DFT results

| Formula | Case | Method | Remark | Result |
|---|---|---|---|---|
| near-interface Ga dangling bond backed by three N, Al2O3 on Al0.25Ga0.75N(0001) | 0.9 Å into the Al0.25Ga0.75N from interface 1, the Ga face, (0001), of Al0.25Ga0.75N against Al2O3, total charge 0, reaction: Ga-H + HF → Ga-F + H2 | HISS | one path at one site in one model; an end point may not be fully relaxed; the products have a lower arrangement; not checked against measurements | final-state energy relative to the isolated neutral passivated site and gas-phase HF 0.02 eV |
| unsaturated As bond with As, Ga and In back-bonds, one each, near the interface of Al2O3 on As-terminated In0.5Ga0.5As(001) | 1.3 Å into the In0.5Ga0.5As from interface 1, the upper As-terminated (001) face of In0.5Ga0.5As against Al2O3, total charge 0, reaction: As-H + HF → As-F + H2 | HISS | one path at one site in one model; an end point may not be fully relaxed; not checked against measurements | final-state energy relative to the isolated neutral passivated site and gas-phase HF 0.37 eV; reaction energy at infinite separation of reactants and products 0.20 eV |